Calculated properties

## diamond cubic Si, N_{Si} defect, charge 0, spin 1/2, about C3v symmetry, nucleus: Si with 4 Si at 2.35 Å, 3.73 Å from the atom with the most spin, mean of 3 alike
DD-PBE0 on HSE06 geometries results
remark: the isotropic part lacks core polarization
²⁹Si Fermi contact term: -30.1 MHz
anisotropic HF interaction constant b for ²⁹Si (defined by A∥ = a + 2b): -3.86 MHz